| Compound | Functional | Remark | Layer 1 addition energy per atom, relative to the equilibrium bulk metal (negative: wets) [eV] | Energy per atom to add ML 2, referenced to strain-free bulk metal [eV] | Energy per atom to add ML 3, referenced to strain-free bulk metal [eV] | γ(1 ML/substrate) − γ(bare substrate), with μ_metal = E_bulk [J/m²] | Average energy per atom to desorb the whole first monolayer as free atoms [eV] | Energy per atom to bury the first monolayer beneath the top substrate layer [eV] |
|---|---|---|---|---|---|---|---|---|
| pseudomorphic V on Zn(0001) | RPBE | the same calculation in r2SCAN+rVV10 missed its lab check on wetting | 1.15 | -0.08 | 0.11 | 2.97 | 3.68 | -0.59 |